Formula & Space group & Case & Theory & Remark & Result \\
\hline
LiYI$_4$ & P2/m & two-dimensional crystal, 1-layer slab & rev-vdW-DF2 & - & formation energy per atom -1.60 eV per atom \\
Mo$_2$IrRh & Pmm2 & neutral missing Rh atom, 32-atom host supercell, chemical potentials taken from the elemental phases & r²SCAN+SOC & - & E$_{form}$ 3.23 eV \\
Y$_2$Ni$_6$B(111) & Fm-3m & slab thickness = 8.9 Å & r²SCAN+rVV10 & - & calculated E$_g$ 0.00 eV \\
ordered HgS$_{0.5}$Se$_{0.25}$Te$_{0.25}$ & I-42m & Bi substitutional on Te, 1 of 4 replaced & BEEF-vdW & doubtful & total spin moment per cell 0.260 μ_B; largest single-site spin moment (m$_{max}$) 0.060 μ_B \\
LuTlS$_2$(11-20) & R-3m & slab thickness = 5.8 Å & DFT (PBEsol) & - & surface energy per unit area 0.85 J/m² \\
ZrSnSSe$_3$ & Pm & - & rev-vdW-DF2 & - & harmonic mean of the directional hole effective masses 0.418 m_e \\
manganese diboride (MnB$_2$) & P6/mmm & F substitutional on B, 1 of 16 replaced & r2SCAN meta-GGA & - & mean density of states in a window of roughly ±0.4 eV centred on E$_F$ 0.244 states/eV per atom; spin polarization around the Fermi energy 9.23 %; total spin moment per cell 2.42 μ_B; largest single-site spin moment (m$_{max}$) 3.417 μ_B \\
Ta5W6Mo & Immm & - & HSE03 & - & mean density of states in a window of roughly ±0.4 eV centred on E$_F$ 0.556 states/eV per atom \\
Cu3As2O8 & P-1 & Mo substituting for As, 1 in 4 & DFT (PBEsol) & not the ground state; doubtful: two programs disagree under PBEsol & mean density of states in a window of roughly ±0.4 eV centred on E$_F$ 0.260 states/eV per atom; spin polarization around the Fermi energy -34.23 %; total spin moment per cell 4.967 μ_B \\
Ba2LaRuS2O4 & I4/mmm & - & HISS & not the ground state & calculated E$_g$ 2.34 eV \\
SrMg$_4$Ge$_3$ & P4/mmm & Ca substitutional on Sr, 1 of 4 replaced & r2SCAN meta-GGA & - & substitution energy E$_{sub}$ 0.36 eV \\
ZnPb$_2$SnSe$_2$S$_2$ & P2$_1$/m & - & PET-OMat-S (machine-learned potential) & - & arithmetic mean of the Voigt and Reuss shear moduli 11.51 GPa; polycrystalline Young's modulus (Hill) 29.22 GPa; maximum zone-centre vibrational frequency of the computational cell 270.6 1/cm; Poisson's ratio ν$_H$ in the Hill approximation 0.269; longitudinal wave speed c$_L$ in a polycrystal 2.450 km s⁻¹; polycrystalline transverse sound velocity 1.377 km s⁻¹ \\
Zr$_2$Cu$_2$Ga$_3$ & P2$_1$/m & neutral Zr self-interstitial, 28-atom host supercell, chemical potentials taken from the elemental phases & PET-MAD-S 1.6 (machine-learned potential) & - & E$_{form}$ 3.37 eV \\
ZnIn$_2$Se$_3$S & Cm & - & DFT (PBEsol) & - & electron band mass 0.12 m_e \\
Ga$_2$B$_2$P$_3$Sb & P1 & Te substitutional on P (site 2 of 6), 1 of 12 replaced & r2SCAN meta-GGA & - & lattice constant a 3.723 Å; lattice constant b 8.300 Å; c lattice constant 9.651 Å; average distance from the impurity site to its closest neighbour 2.292 Å; change in average atomic volume 2.768 % \\
ordered PbS$_{0.6}$Se$_{0.4}$(110) & I4/mmm & slab thickness = 12.0 Å & HSE06 hybrid DFT & - & electron affinity 2.94 eV \\